Calculated properties

ωB97M-V//r2SCAN+rVV10 predicts that the reaction Cl* + Si2H6 → H* + SiH2(SiH3)Cl on Si(100)-(2×1) with Cl-Si-Si-Cl surface dimers (one Cl per dimer atom) (slab cell with a surface area of 1.18 nm²) (remark: r2SCAN+rVV10 missed its lab check on barriers; a lower, reacted state exists) has an activation barrier (from the adsorbed state) of 1.53 eV.

ωB97M-V//r2SCAN+rVV10 predicts that the reaction EtSH → SEt* + H* (by S-H scission, opening one of the surface's Si-O bonds; EtSH = ethanethiol) on methylated a-SiO2 (SiOCH model) with 2.8 Si-CH3 and 1.4 OH per nm² (slab cell with a surface area of 1.45 nm²) (remark: r2SCAN+rVV10 missed its lab check on barriers; one patch of a glass that a learned potential made; the slab may have a lower form) has an activation barrier (from the adsorbed state) of 1.65 eV and a transition-state energy (relative to the separated reactants) of 1.01 eV.